Computed values

loss of one F atom from adsorbed TiHNF to the N/Ti-terminated TiN(100) surface, leaving TiHN* and F* / rev-vdW-DF2 / titanium-fluorine distance in the activated complex (bond being broken): 3.52 Å / TS imaginary mode frequency with a frozen slab (absolute value): 145 cm⁻¹ / Bader charge on the adsorbate in the transition state (net): -0.99 e / ZPE correction to the forward barrier: -0.02 eV
TiF₄* → TiF₃* + F* step on the Al-terminated γ-TiAl(110) slab / rev-vdW-DF2 / titanium-fluorine distance in the activated complex (bond being broken): 3.14 Å / TS imaginary mode frequency with a frozen slab (absolute value): 162 cm⁻¹ / Bader charge on the adsorbate in the transition state (net): -2.36 e / ZPE correction to the forward barrier: -0.04 eV